Calculated properties

crystal  space group  case  theory  result
rocksalt zirconium nitride  -  neutral missing Zr atom, 32-atom cell  WC  electronic density of states near the Fermi level (within about 0.4 eV) 0.314 states/eV per atom
Cu3Pt  Pm-3m  Zn-for-Pt substitution, 1 in 8  r2SCAN  substitution energy 0.12 eV